DFT results

bare Si(100), with buckled dimers (p(2×2)), C atom (bonded to 3 H and Si; one of 3 alike) of intact adsorbed SiMe3(OH), coverage 0.85 per nm²
functional: r²SCAN ΔSCF on r²SCAN+rVV10 geometries
remark: not checked against measurements; at best metastable, as a reacted form is lower
core-level C 1s binding-energy shift (relative to C bonded to 3 H and Si in gaseous SiMe3(OH)): -0.08 eV

tetragonal SrTiO3, Ag atom occupying a Ti lattice site, charge -2, spin 1/2, about Ci symmetry, nucleus: O with 2 Ti at 1.88 to 2.01 Å and 2 Sr at 2.57 to 2.65 Å, 5.9 Å from the atom with the most spin, mean of 2 alike
functional: DD-PBE0 on HSE06 geometries
remark: some of the distortion may be the host's own
isotropic ¹⁷O hyperfine constant A_iso: -2.57 MHz
axial component of the ¹⁷O hyperfine tensor, (A∥ − A_iso)/2: -0.71 MHz
e²qQ/h for ¹⁷O: -0.75 MHz
site spin magnetisation (Voronoi-cell integration): 0.004 electrons

the aqueous oxidation of the Si-Ge bond of Si(OH)-Ge at a corner of a ten-atom cage cut from silicon and capped with H, as on a (111) face, with Si elsewhere (a cluster model of SiGe) by H2O2, 3 further explicit waters, etchant at 1 mol/L, multistep oxidation
functional: LC-ωPBE-D3(BJ)/SMD//B3LYP-D4
remark: this method missed its lab check
ΔG(separated reactants → reactant complex) at 25 °C: 17.8 kJ mol⁻¹
ΔG of the first intermediate (adduct) vs. separated reactants at 25 °C: 86.4 kJ mol⁻¹
Gibbs free energy change from the isolated reactants to the second transition state (hydrogen transfer) at 25 °C: 91.1 kJ mol⁻¹
Gibbs free energy of the second intermediate (adduct) relative to the separated reactants at 25 °C: 82.8 kJ mol⁻¹
Gibbs energy of the third transition state relative to the separated reactants (Ge-O forms, Si-Ge breaks, O-O breaks and 3 H transfers, 25 °C): 114.7 kJ/mol
product-complex free energy at 25 °C, referenced to the free reactants: -408.5 kJ mol⁻¹

GaAs in F-43m, N on As's site at the As core of the perfect 60° dislocation, Burgers vector 1/2⟨110⟩, line along ⟨110⟩, glide plane (111), core structure: glide set, with a 5/7 ring and a single period, one defect per 16.0 Å of line
functional: HSE06 on r²SCAN geometries
remark: the same calculation in r2SCAN missed its lab check in Si
segregation energy to the dislocation for charge state 0, sign chosen so that positive means attraction: 1.14 eV

F penetration into Cu(111), 3 F adatoms per cell (5.9 per nm²), the least tightly bound one going from its lowest-energy absorbed state up to 2.15 Å deep to the lowest-energy one 2.15–4.3 Å deep, the rest staying on the surface
functional: BEEF-vdW on rescaled rev-vdW-DF2 geometries
remark: not checked against measurements; a host atom moved far off its site; metastable, as a structure with another adatom moved lies lower; the saddle leads to a state with a displaced host atom; not the effective barrier, as the route passes a lower minimum that would trap the atom
ETS − EIS without zero-point energy: 0.48 eV

bare Ir(111), band of the in-plane vibration of H bonded to three Ir (the lower in wavenumber of 2 such; one mode per cell) at the reacting site before the step NMe2* + H* → HNMe2 (earlier: HNMe2 dissociates at a bond to H), 1.0 nm² cell
functional: rev-vdW-DF2
remark: such values missed their lab check in r2SCAN+rVV10
harmonic wavenumber: 527 cm⁻¹

Si(OH)-CH2 at a corner of Si4(CH2)6 (other corners bearing H, cluster model of SiC) + OH⁻ in water, Si-C bond cleavage, 3 extra explicit H2O, [etchant] = 1 M, associative pathway
functional: ωB97M-V/SMD//B3LYP-D4
remark: this method missed its lab check
ΔG(separated reactants → reactant complex) at 25 °C: 1.6 kJ mol⁻¹
Gibbs free energy of the first transition state (Si-O bond formation) relative to the separated reactants at 25 °C: 88.7 kJ mol⁻¹
ΔG(INT) vs. separated reactants (adduct, 25 °C): 79.8 kJ mol⁻¹
ΔG_TS2 relative to the free reactants (Si-C breaking with H transfer, T = 25 °C): 125.5 kJ mol⁻¹
product-complex free energy at 25 °C, referenced to the free reactants: -70.4 kJ mol⁻¹

monoclinic HfO2, As atom occupying an O lattice site, Wyckoff position 4e, coordinated by 3 Hf and 1 O at an average distance of 2.19 Å
functional: r²SCAN with HSE06 band edges
remark: a charge may not be stable; the host's gap may be too narrow; the carriers probably lie mostly on the host's atoms; this method missed its lab check
(-/3-) defect level above the top of the valence band: 5.61 eV
(-/3-) defect level below the bottom of the conduction band: 0.08 eV